Simulation summary

compound; space group; case; functional; remark; result
amorphous InGaZnO4 of low density (4.75 g/cm³); -; O atom (of those within 4 Å) whose 1s level changes most at an O vacancy (charge +2); LAK on r2SCAN geometries; "such values missed their lab check; a learned potential made the glass; some sites aren't minima in HSE06; some sites include a lasting rearrangement of the glass"; "3-site mean of the magnitude of C_Q = eQV_zz/h for O-17 bound to 3 In and 1 Zn 3.40 MHz; 4-site mean of the magnitude of C_Q = eQV_zz/h for O-17 bound to 1 In and 2 Ga 5.44 MHz; size of the quadrupole coupling C_Q of ¹⁷O (mean over the 5 sites where it's bonded to 1 In, 1 Ga and 1 Zn) 4.97 MHz"
atomic H adsorbed on Ru(0001), with a full layer of H in fcc hollows; -; coverage 0.99 per nm²; rev-vdW-DF2; not checked against measurements; "electronic adsorption energy ΔE_ads, exothermic negative -2.15 eV; Ead referenced to 0.5 H2 0.28 eV"
Si(100)-(2×1), with one H on each dimer atom; -; "surface Si atom (bonded to H and 2 Si, and to C of the adsorbate; 0.1 Å above the adsorbate-free surface's top heavy atom) beside reacted ZnMe2 (split into CH3Zn (on Si) and CH3 (on Si)), coverage 0.85 per nm²"; PBEsol ΔSCF on r2SCAN+rVV10 geometries; "its lab check passed, but had no case like this; other products may be lower"; "binding energy Eb of the silicon 2p3/2 level with respect to the vacuum level of the surface without adsorbates (calibrated to one measured line) 104.40 eV; Si 2p3/2 chemical shift referenced to the substrate's own Si 2p3/2 line 0.41 eV"
amorphous oxide with a metal composition of In:Ga:Zn = 3:1:2; -; "In atom (bonded to 5 O; 2.60 Å from the defect) at interstitial H (charge -1; as a hydroxyl; nearest metals Zn at 2.4 Å, Zn at 2.4 Å, Zn at 2.6 Å, In at 2.6 Å and In at 2.7 Å)"; HSE06 on r2SCAN geometries; "such values missed their lab check, which had only other elements; a learned potential made the glass; it may ionize in a larger cell; metals trap two of the electrons, and in HSE06 such forms are almost never as stable as charge +1"; ¹¹⁵In quadrupolar coupling constant C_Q 171 MHz
gas-phase reaction Sn(OMe)4 → Sn(OMe)3 + OMe; -; -; a collision-limit estimate on PBE0-D3(BJ); not checked against measurements; "log10 of an upper bound on the high-pressure rate constant in s⁻¹ at 200 °C -11.4; log10 of an upper bound on the high-pressure rate constant in s⁻¹ at 300 °C -6.0; log10 of an upper bound on the high-pressure rate constant in s⁻¹ at 400 °C -2.3"
gas-phase formation of Rh(CH3)F5 and Al(CH3)2F from RhF6 and Al(CH3)3 via ligand exchange; -; -; PW6B95-D3(BJ)//ωB97X-D3(BJ); "not checked against measurements; one step's saddle wasn't found in DFT"; transition-state enthalpy at 298 K (relative to the separated reactants, quartet path, step 2 of 2) -346.1 kJ/mol
Mo; Im-3m; free-standing 1.1 nm thick (100) film, 7 atomic layers, with 10.1 H atoms/nm² adsorbed in an ordered layer on the top face, 300 K, current along [001], by projection on atomic spheres; DFT (r2SCAN); -; "proportion of the total ballistic conductance G_bal in the hydrogen adlayer 0.3 %; fraction of the ballistic conductance carried by layer 1 from the top 24.3 %; fraction of the ballistic conductance carried by layer 2 from the top 6.1 %; fraction of the ballistic conductance carried by layer 3 from the top 10.5 %; fraction of the ballistic conductance carried by layer 4 from the top 6.7 %; fraction of the ballistic conductance carried by layer 5 from the top 13.1 %"
SiF2* dissociation into SiF* and F* on Si-terminated C54 TiSi2(111) with 17.6 Si adatoms per nm²; -; cell cross-section 1.36 nm^2; harmonic transition-state theory on rev-vdW-DF2; "this method missed its lab check on clean surfaces' barriers; the surface itself rearranges; the layer rearranges into a lower form than its reference; the layer has a lower arrangement that the search missed; the barrier may be far too high, as the path may not begin at the reactant's lowest pose; the search may have missed a lower arrangement of the layer"; "lg(k_fwd/s⁻¹) at 200 °C -3.6; lg(k_fwd/s⁻¹) at 300 °C -0.7; lg(k_fwd/s⁻¹) at 400 °C 1.3; log10 of the reverse rate constant in s⁻¹ at 300 °C, per site at unit coverages 1.8"
polar orthorhombic (Pca21) Hf0.5Zr0.5O2 with Mg on 3.12% of the cation sites and compensating vacancies on 1.56% of the O sites; -; εxx = εyy = +2% referred to the polar phase's (111) plane, this phase's own lowest-energy orientation, one SQS realization, Zr16Hf15MgO63; HSE06 on r2SCAN+rVV10 geometries; not checked against measurements; relative energy with respect to the ferroelectric Pca2_1 film 0.0 meV per formula unit
beta-Si3N4; P63/m; Pt on Si's site, in its lowest form at each charge; DFT (r2SCAN); "the supercell may bias an open shell's anisotropy; not checked against measurements"; "lowest principal elastic dipole moment at charge -1 and EF = Ev (positive sign: defect expands the lattice) 0.4 eV; intermediate principal value of the elastic dipole tensor (positive = expansive) for charge state -1, Fermi level at the VBM 14.0 eV; elastic dipole tensor, max. principal value (q = -1, EF at VBM, > 0 for expansion) 25.3 eV"
the gas-phase dissociative electron attachment e⁻ + AsO2F → AsOF⁻ + O; -; -; ωB97M-V//ωB97X-D3(BJ); not checked against measurements; thermochemical threshold at 0 K 1.19 eV
anatase TiO2; I41/amd; Mn on Ti's site; DD-RSH-CAM; "less sure for a partly filled d or f shell; a charge may not be stable; this method missed its lab check"; "ε(3+/2+) − Ev 1.13 eV; Ec − ε(3+/2+) 3.53 eV; ε(2+/+) − Ev 1.15 eV; Ec − ε(2+/+) 3.51 eV"
antiparallel bilayer of PtSe2 on GaSe sliding from AbbA BaC to AbbA CbA stacking; -; stacking listed bottom to top, anions in uppercase, layers strained to a common in-plane lattice constant; DFT-LDA; "not checked against measurements; the LDA lacks long-range dispersion"; interlayer binding energy (in AbbA CbA stacking) 11.50 meV/Å²
Ir(111) with 1.0 O/nm² on the terrace; -; etch step *IrO + *O → IrO2(g) (the Ir is an adatom, and takes O from the terrace), 1.02 nm^2 surface supercell; rev-vdW-DF2//r2SCAN+rVV10; "not checked against measurements; a structure isn't fully relaxed"; energy change to the adsorbed product in its lowest-energy binding mode found 0.18 eV
gas-phase reaction Ru(acac)2 → Ru(acac) + acac; -; acac: acetylacetonato; a collision-limit estimate on ωB97M-V//PBE0-D3(BJ); "not checked against measurements; a ground state's spin is unsure"; "log10 of an upper bound on the high-pressure rate constant in s⁻¹ at 200 °C -26.4; log10 of an upper bound on the high-pressure rate constant in s⁻¹ at 300 °C -18.1; log10 of an upper bound on the high-pressure rate constant in s⁻¹ at 400 °C -12.3"
Al(C2H5)2(dmap) adsorbed on Al-terminated θ-CuAl2(001); -; dmap: 1-dimethylamino-2-propoxide; r2SCAN+rVV10//rev-vdW-DF2; the same calculation in rev-vdW-DF2 missed its lab check on binding energies; "adsorption Gibbs free energy ΔG_ads(T, p) at T = 200 °C and p = 10 Pa, harmonic approximation -0.44 eV; adsorption Gibbs free energy ΔG_ads(T, p) at T = 300 °C and p = 10 Pa, harmonic approximation -0.14 eV; adsorption Gibbs free energy ΔG_ads(T, p) at T = 400 °C and p = 10 Pa, harmonic approximation 0.16 eV"
gas-phase dissociative electron attachment e⁻ + GeMeBr → GeMe⁻ + Br; -; -; CCSD(T)//ωB97X-D3(BJ); not checked against measurements; thermochemical threshold at 0 K 2.70 eV
wurtzite ZnO; P63mc; interstitial N, net spin 2 μB at charge +1 and 1 μB at charge 0; DD-r2SCAN; -; "ε(+/0) − Ev 2.46 eV; Ec − ε(+/0) 0.88 eV"
the gas-phase reaction Ga(CF3)Cl2 → Ga(CF3)Cl + Cl; -; -; a collision-limit estimate on ωB97M(2)//PBE0-D3(BJ); not checked against measurements; "log10 of an upper bound on the high-pressure rate constant in s⁻¹ at 200 °C -28.9; log10 of an upper bound on the high-pressure rate constant in s⁻¹ at 300 °C -20.9; log10 of an upper bound on the high-pressure rate constant in s⁻¹ at 400 °C -15.4"
gaseous GaH(NH3); -; name: amminehydridogallium; PBE0-D3(BJ)//ωB97X-D3(BJ); not checked against measurements; "IP_vert 7.22 eV; adiabatic IE 6.91 eV"
a shorted capacitor of polar (Pca21) Hf0.5Zr0.5O2 (111) between Ru(0001) electrodes; -; 6 cation planes thick, ordered alloy, hcp Ru strained to fit the film, abrupt single-domain model, polarization counted from cubic fluorite, with 1/2 H added for each outermost cation at its top interface, polarized toward the top interface; RPBE on r2SCAN+rVV10 geometries; not checked against measurements; top-contact Schottky barrier for electrons minus that of the stoichiometric contact -0.08 eV
amorphous indium zinc oxide with an atomic In:Zn ratio of 5:1; -; "O atom (bonded to 4 In; 2.66 Å from the defect) at an O vacancy holding two H (charge +2; as one H on metal and a hydroxyl; the missing O was bonded to 3 In; nearest metals In at 2.1 Å, In at 2.1 Å, In at 2.3 Å, In at 3.4 Å and In at 3.6 Å)"; LAK on r2SCAN geometries; "such values missed their lab check; a learned potential made the glass; includes a lasting rearrangement of the glass"; electric quadrupole coupling constant C_Q of the O-17 nucleus -1.70 MHz
H-covered AlN(0001)-(2×2) surface with N adatoms; -; reaction InCH3(g) → InCH3* (adsorption of a growth species), periodic surface cell, 1.00 nm²; ωB97M-V//r2SCAN+rVV10; "not checked against measurements; a bond of the slab itself opens"; energy change on adsorption ΔE -1.47 eV
α-cristobalite SiO2(101) with 4.9 single silanols per nm²; -; "band of the O-H stretch of hydrogen-bonded OH bonded to Si (the lower in wavenumber of 2 such; one mode per cell) at the reacting site after the step O-H* + Hf(MeCp)2Me(OMe) → O-Hf(MeCp)2(OMe)* + CH4, 1.6 nm² cell"; DFT (PBEsol); the product may have lower forms; average bond length for the stretching mode 0.998 Å
w-GaN:Gd with Gd at 16.7% of cation sites; -; (0001)-oriented film at -3% biaxial strain, single Ga40Gd8N48 special quasirandom structure, monodomain; r2SCAN+rVV10; not checked against measurements; "piezoelectric coefficient e33 0.55 C/m²; piezoelectric coefficient e31 -0.70 C/m²; piezoelectric coefficient e15 -0.58 C/m²; e31,f piezoelectric coefficient of a substrate-clamped film -0.90 C/m²"
amorphous Al2O3 with 7.2 F per nm²; -; Cl atom (bonded to 2 Al of the surface) of reacted HfCl4 (split into Cl3Hf (on F and O) and Cl (on Al)), coverage 0.90 per nm²; r2SCAN+rVV10; "one small patch, and a learned potential made the glass; the surface is metastable, as it has a lower form; other products may be lower"; "shortest adsorbate–surface Cl–Al distance 2.25 Å; d_max(Cl–Al) to the surface 2.46 Å; z − z(top heavy atom of the adsorbate-free surface) -1.3 Å"
A-La2O3; -; point defect B_O, at the 1a Wyckoff position with 6 La + 6 O neighbours, average distance 2.94 Å; hybrid DFT (HSE06); "r2SCAN misplaces the host's 4f levels; the host's gap may be too narrow"; "ε(3+/+) − Ev 3.55 eV; Ec − ε(3+/+) 1.73 eV; ε(+/-) − Ev 3.80 eV; Ec − ε(+/-) 1.47 eV; ε(-/2-) − Ev 4.21 eV; Ec − ε(-/2-) 1.06 eV"
monoclinic HfO2; -; point defect Ag_Hf, net magnetization 0 μB (q = +1), 1 μB (q = 0); HISS; "one charge is never the lowest (negative U); this method missed its lab check"; "ε(+/0) − Ev 1.98 eV; Ec − ε(+/0) 4.60 eV"
GeH3⁺ + OH⁻ channel in the electron-impact ion-pair dissociation of gas-phase GeH3(OH); -; -; r2SCAN-D4//ωB97X-D3(BJ); not checked against measurements; thermochemical threshold at 0 K 10.60 eV
low-k organosilicate glass (SiCOH) with a 1:1 CH3:Si ratio (Si22C22O33H66 supercell); -; reaction Si-CH3 + HCl → Si-Cl + CH4 of one molecule with one Si-CH3 bond, after the molecule has cleaved one typical 1.84 Å bond between the attacked Si center with 3 O and 1 C ligands and a leaving C connected to 3 H and 1 Si at 110, 111 and 112 degrees to that bond; r2SCAN+rVV10; the glass is a bond-switching model; distance from the molecule-derived Cl to the attacked Si site 2.05 Å
pristine TiN(100); -; "bis(ethylcyclopentadienyl)ruthenium adsorbed on a full inhibitor layer of trichloro(propyl)silane (bound by Si(nPr)Cl3 → SiC3H7Cl2* + Cl*; 1.7 per nm²), less one molecule per cell,, simulation cell cross-section 1.78 nm²"; transition-state theory on rev-vdW-DF2//r2SCAN+rVV10; "not checked against measurements; with estimated vibrations"; "Arrhenius activation energy Ea,des for desorption of the intact molecule, T = 250 °C 1.33 eV; base-10 logarithm of the rate constant for desorption of the intact molecule in s⁻¹ at 150 °C 2.3; base-10 logarithm of the rate constant for desorption of the intact molecule in s⁻¹ at 250 °C 5.4; base-10 logarithm of the rate constant for desorption of the intact molecule in s⁻¹ at 350 °C 7.4"
W(110) (clean surface); -; "reaction C5HF6O2* + H2 → Hhfac + H* at a full inhibitor layer of hexafluoroacetylacetone (enol) (bound by Hhfac → C5HO2F6* + ½ H2; 2.0 per nm²), simulation cell cross-section 1.48 nm²"; optB88-vdW//r2SCAN+rVV10; r2SCAN+rVV10 missed its lab check on layers' densities and losses; "TS energy relative to separated reactants 0.83 eV; highest barrier measured from an on-path minimum 2.03 eV; reaction energy from the separated reactants to the adsorbed products 0.37 eV; ΔE, separated reactants → separated products 3.34 eV; desorption energy of the gaseous by-product 2.97 eV"